Simulation summary

cubic LaOF (F-43m, No. 216) by r²SCAN => theoretical density 6.09 g/cm3, E_compound − E_competing phases 48 meV atom⁻¹, E_coh 6.66 eV atom⁻¹; vs experimental value: LaOF (CaF2 type, Fm-3m): density = 6 g/cm³ (X-ray density from lattice constants, X-ray diffraction)
CaTeBrF (P4/nmm, No. 129) by r2SCAN+rVV10 => theoretical density 4.66 g/cm3, E_compound − E_competing phases 46 meV atom⁻¹, E_coh 4.23 eV atom⁻¹, DOS at the Fermi level 0.08 per eV per atom
HgF2 (mercury fluoride) (P4_2/mnm, No. 136) by GGA-PBE => theoretical density 7.16 g/cm3, E_compound − E_competing phases -492 meV atom⁻¹, E_coh 2.24 eV atom⁻¹; vs experimental value: HgF2 (Fm-3m): cohesive energy = 2.25 eV per atom (heats of formation)
BaNH (R3m) by r²SCAN => theoretical density 4.86 g/cm3, E_compound − E_competing phases 40 meV atom⁻¹, E_coh 3.75 eV atom⁻¹
TlSbO3 (P-31c, No. 163) by r²SCAN => theoretical density 6.79 g/cm3, E_compound − E_competing phases -101 meV atom⁻¹, E_coh 4.03 eV atom⁻¹
NaInTi2O6 (sodium indium titanium oxide) (Pmc2_1, No. 26) by r²SCAN => theoretical density 5.11 g/cm3, E_compound − E_competing phases 27 meV atom⁻¹, E_coh 5.74 eV atom⁻¹
SrSnBi2 (P4/mmm) by r²SCAN => theoretical density 8.31 g/cm3, E_compound − E_competing phases 105 meV atom⁻¹, E_coh 2.83 eV atom⁻¹, DOS at the Fermi level 0.58 per eV per atom
PdZr2S4 (palladium zirconium sulfide) (Pm, No. 6) by vdW-DF3-opt2 => theoretical density 4.82 g/cm3, E_compound − E_competing phases 8 meV atom⁻¹
LiCoO2 (lithium cobalt oxide) (R3m, No. 160) by r2SCAN+U => theoretical density 4.94 g/cm3, E_compound − E_competing phases 62 meV atom⁻¹; vs experimental value: LiCoO2 (layered, R-3m): density = 5.1 g/cm³ (theoretical density)
spinel Y2CdSe4 by r2SCAN+rVV10 => theoretical density 5.05 g/cm3, E_compound − E_competing phases 3 meV atom⁻¹, E_coh 4.74 eV atom⁻¹
LiScP2O7 (P2_1, No. 4) by r²SCAN => theoretical density 2.72 g/cm3, E_compound − E_competing phases -6 meV atom⁻¹, E_coh 5.78 eV atom⁻¹
tetragonal BaO2 (I4/mmm) by GGA-PBEsol => theoretical density 5.85 g/cm3; vs experimental value: density = 5.43 g/cm³ (tetragonal)
ScOCl (Pmmn, No. 59) by r²SCAN => theoretical density 2.78 g/cm3, E_compound − E_competing phases -42 meV atom⁻¹, E_coh 5.99 eV atom⁻¹
MgCdGeSe4 (Imma, No. 74) by r²SCAN => theoretical density 5.11 g/cm3, E_compound − E_competing phases 145 meV atom⁻¹, E_coh 3.03 eV atom⁻¹, DOS at the Fermi level 0.01 per eV per atom
LiCdBSe3 (P2_1, No. 4) by r2SCAN+rVV10 => theoretical density 4.45 g/cm3, E_compound − E_competing phases 78 meV atom⁻¹, E_coh 3.51 eV atom⁻¹
Pb(PF6)2 (P-4m2) by r2SCAN+rVV10 => theoretical density 3.93 g/cm3, E_compound − E_competing phases 30 meV atom⁻¹, E_coh 4.18 eV atom⁻¹